DFT results

Calculations on FeB-type TiSi in Pnma (+3% biaxial strain in the (100) plane) with DFT (PBEsol) yield a maximum first-shell Si–neighbour separation r_max of 2.746 Å and a strain along the (100) plane normal of -2.462 %.
With DFT (PBEsol), we obtain for CoNiSi4 in P4/mmm (-2% biaxial strain in the (001) plane) a strain along the (001) plane normal of 2.419 %.